First-principles data

Calculations on one carbon atom incorporated on the iridium sublattice of IrSi at 0.8 Å below the silicon-terminated (011) face (off-site relaxation of C, indices for a cell with b < a < c) with rev-vdW-DF2 (remark: this method missed its lab check on pure metals; reference state: a whole plane shifted sideways, so it may depend on the slab's size) yield a segregation energy relative to the equivalent site 3.5 Å below the surface (negative if this site is favored) of -0.12 eV.